| crystal | system | theory | remark | result |
|---|---|---|---|---|
| pristine NiAl (110) facet | C atom (in C5O5W; bonded to O and W, and to Ni of the surface) of reacted W(CO)6 (split into C5O5W (on Al and Ni) and CO (on Ni)), coverage 1.08 per nm² | RPBE ΔSCF on r2SCAN+rVV10 geometries | its lab check passed, but had no case like this; other products may be lower | C 1s XPS peak position on a Fermi-referenced binding-energy scale calibrated with one measured line 285.41 eV |
| bare Mo(110) | C atom (in C10H24MoN3; bonded to 3 H and N; one of 2 alike) of reacted Mo(NtBu)2(NMe2)2 (split into C10H24MoN3 (on Mo) and C2H6N (on Mo)), coverage 0.65 per nm² | RPBE ΔSCF on r2SCAN+rVV10 geometries | its lab check passed, but had no case like this; other products may be lower | C 1s XPS peak position on a Fermi-referenced binding-energy scale calibrated with one measured line 285.44 eV |
| amorphous SiO2 with 4.1 OH per nm² | C atom (in C4H11O2Si; bonded to 2 H and 2 C) of the adsorbed product of the step O-Si(nPr)(OMe)2* + H2O → O-Si(nPr)(OH)(OMe)* + MeOH (earlier: Si(nPr)(OMe)3 binds at O-H and loses OMe as MeOH), coverage 0.69 per nm² | PBEsol ΔSCF on r2SCAN+rVV10 geometries | its lab check passed, but had no case like this; one small patch, and a learned potential made the glass; the surface is metastable, as it has a lower form; the product may have lower forms | C 1s core-electron binding energy (CEBE) from the adsorbate-free substrate's vacuum level on a scale anchored to one measured line 290.04 eV |
| a-HfO₂ functionalized with OH at 6.7 groups/nm² | C atom (bonded to 2 H, O and C; one of 4 alike) of intact adsorbed Si(OEt)4, coverage 0.84 per nm² | HSE06 ΔSCF on r2SCAN+rVV10 geometries | its lab check passed, but had no case like this; one small patch, and a learned potential made the glass; a bond of the surface opens | C 1s core-electron binding energy (CEBE) from the adsorbate-free substrate's vacuum level on a scale anchored to one measured line 291.21 eV |
| Ru(0001) with a quarter monolayer of atomic oxygen adsorbed at hcp hollows in a (2×2) arrangement | C atom (bonded to 2 O and C) of intact adsorbed acetic acid, coverage 0.99 per nm² | r2SCAN ΔSCF on r2SCAN+rVV10 geometries | - | C 1s XPS peak position on a Fermi-referenced binding-energy scale calibrated with one measured line 287.69 eV |
| Si(100)-(2×1), with one NH2 and one H on each dimer, and every NH2 on the same side of the row | C atom (in C5H8O2; bonded to 2 C and O) of reacted acetylacetone (enol) (inserted into a surface Si-Si bond), coverage 0.85 per nm² | r2SCAN ΔSCF on r2SCAN+rVV10 geometries | other products may be lower | C 1s core-electron binding energy (CEBE) from the adsorbate-free substrate's vacuum level on a scale anchored to one measured line 290.32 eV |
| adsorbate-free Cu(111) | C atom (bonded to 3 H and C; one of 4 alike) of intact adsorbed SiH3(NiPr2), coverage 1.14 per nm² | RPBE ΔSCF on r2SCAN+rVV10 geometries | its lab check passed, but had no case like this; at best metastable, as a reacted form is lower; the hole is probably overscreened in this small cell | C 1s XPS peak position on a Fermi-referenced binding-energy scale calibrated with one measured line 284.61 eV |
| gaseous 1,3-diisopropyltriazene (Htriaz) | C atom (bonded to H, N and 2 C; C-N 1.46 Å, C-C 1.52 to 1.53 Å), isolated molecule | PBEsol ΔSCF on r2SCAN+rVV10 geometries | - | C 1s XPS binding energy on the vacuum scale with single-line experimental calibration 291.78 eV; ΔEB(C 1s) relative to C bound to 4 H in CH₄(g) 0.94 eV |